crystal, symmetry, system, method, remark, result
Ag₂SiSSe₂, Cmc2₁, -, HSE06, -, formation energy -0.39 eV atom⁻¹
LaSeS, Cm, -, r²SCAN, -, formation energy -2.04 eV atom⁻¹
cubic barium stannate, Pm3̄m, "Hf_Sn center, 1 in every 8 substituted", LDA, doubtful: it includes the strain energy of another functional's geometry, substitutional energy -6.69 eV
Ag₂CdSiS₃Se, Cm, "(010) surface plane, thickness t = 11.7 Å", r²SCAN+rVV10, -, specific surface energy 0.57 J/m2
ordered Ga₀.₃₇₅Al₀.₆₂₅As, Cm, "V_As⁰ center (site 6 of 6), supercell size: 32 atoms", HSEsol, -, calculated largest eigenvalue gap in the neighborhood of the Fermi level 0.820 eV; calculated highest occupied to lowest unoccupied eigenvalue gap 0.000 eV
LaNi2Zn5, Immm, "(010) surface, 10.8 Å film", PET-OMat-S (machine-learned potential), -, specific surface energy 1.03 J/m2
Cu2NiAsS4, I-42m, "Co substituting for Ni, 1 in 4", HSEsol, doubtful, net spin magnetization integrated over the cell 1.314 μB; largest single-site spin moment (m_max) 2.173 μB
Sr₂SCl₂, C2/m, -, rVV10, -, average volume per atom 29.7 Å3/atom
BaOsCoO₆, P312, "Hᵢ⁰ center, supercell size: 27 atoms", PBEsol, "doubtful: the moment doesn't fit the electron count, so bands are partly filled on this k-mesh", net spin magnetization integrated over the cell 3.879 μB; largest single-site spin moment (m_max) 0.733 μB
LiMnF₄, P2₁/c, "(010) surface plane, thickness t = 4.6 Å", LDA+U, -, VBM depth below vacuum 8.48 eV
Ca2LaNbO6, Pc, "Hf substituting for Nb, 1 in 4", r²SCAN, -, a 5.669 angstrom; unit-cell parameter b 5.925 angstrom; cell length c 9.942 angstrom; average bond length at the dopant site (6 nearest neighbors) 2.079 angstrom; atomic volume change ΔΩ/Ω0 0.950 %
Ti₈C₅, R3̄m, "Rh_Ti center (3-fold site), 1 in every 16 substituted", LDA, doubtful: it includes the strain energy of another functional's geometry, substitutional energy 0.97 eV
Fe₂Zr₂CSi₂, C2/m, "(100) surface plane, thickness t = 7.9 Å", r²SCAN, doubtful, electronic density of states near the Fermi level (within about 0.2 eV) 0.510 states/eV per atom; spin polarization around the Fermi energy 8.67 %; largest single-site spin moment (m_max) 2.353 μB
ScInAl₂N₄, C2/m, "Pb_Al center, 1 in every 8 substituted", PBEsol, doubtful, substitutional energy 6.76 eV
BeCdO₂, I4̄2d, "(110) surface plane, thickness t = 4.9 Å", HSE03, -, calculated bandgap 3.04 eV
hexagonal K3Bi, P63/mmc, "(0001) surface, 10.9 Å film", r²SCAN, -, electron affinity χ 1.80 eV
Ba₃CaRu₂O₉, P6₃/mmc, -, PBEsol, not the ground state, largest single-site spin moment (m_max) 1.020 μB
Ba₂TlNbO₆, R3̄, "V_Ba⁰ center, supercell size: 40 atoms", PBEsol, -, net spin magnetization integrated over the cell 2 μB; largest single-site spin moment (m_max) 0.119 μB
Ta₃Nb₄Rh, -, "thin film exposing the (110) face, thickness ~9 Å, Zr replacing the outermost Nb atoms", r²SCAN, -, work function φ 4.11 eV
ZrPtGa2, Pnma, "(001) surface, 4.9 Å film", HSE06, doubtful: it includes the strain energy of another functional's geometry, specific surface energy 1.72 J/m2
CaAg₂Ga, R3̄m, -, PBEsol, -, bulk modulus B 44 GPa
CrPd₆Sn, P4/mmm, "V_Pd⁰ center (next to 8 Pd and 4 Sn), 32-atom supercell, referenced to the pure elements", mBEEF, doubtful: it includes the strain energy of another functional's geometry, defect formation energy 0.85 eV
Tl₂Cu₂SnSe₄, Fmm2, "Tl_Sn⁰ center, 36-atom supercell, referenced to the pure elements", PBEsol, -, defect formation energy 0.81 eV
ordered Ba₀.₇₅Ca₀.₂₅O, Pm3̄m, -, PBEsol, doubtful: two programs disagree under PBEsol, me* 0.52 m₀
Ta₄NbV₃C₈, Pmm2, "v_Ta⁰ center (site 1 of 3), 32-atom supercell, referenced to the pure elements", HSE06, doubtful: it includes the strain energy of another functional's geometry, defect formation energy 4.77 eV
Ti₂InN, -, "thin film exposing the (112̄0) face, film thickness ~9 Å, plane indexed on the ordered lattice", MS1, -, calculated bandgap 0.00 eV
In₃Ga₂ScN₆, Pmm2, -, HSE06, -, average volume per atom 13.8 Å3/atom
Sr2AuN, R3m, "(11-20) surface, 3.8 Å film", optB88-vdW, doubtful: it includes the strain energy of another functional's geometry, specific surface energy 0.78 J/m2
Mg4Al2Ta2SeN7, Cc, middle pair, r²SCAN+D3(BJ)-ATM, doubtful: it includes the strain energy of another functional's geometry, energy of the pair relative to the two isolated defects -0.600 eV
silver antimonate (AgSbO₃), C2/m, "As_Sb center, 1 in every 6 substituted", optB88-vdW, doubtful: it includes the strain energy of another functional's geometry, substitutional energy 0.97 eV
magnesium sulfide (MgS), Cmc2₁, -, evGW@r²SCAN, -, calculated bandgap 5.75 eV
TiAuAl, Cmcm, -, SG4, "doubtful: the average over energy may be far from the value at the Fermi level itself, and can even change the other way", electronic density of states near the Fermi level (within about 0.4 eV) 0.835 states/eV per atom